{"formula": "Si", "case": "Fe_i, charge 0, spin 1, about Td symmetry, nucleus: Si with 4 Si at 2.35 to 2.36 Å, 4.52 Å from the atom with the most spin, mean of 12 alike", "xc": "HSE06", "remark": "the isotropic part lacks core polarization", "smallest-magnitude principal value of the ²⁹Si hyperfine tensor [MHz]": -1.20, "median-magnitude eigenvalue of A(²⁹Si) [MHz]": -1.35, "largest-magnitude principal value of the ²⁹Si hyperfine tensor [MHz]": -2.35}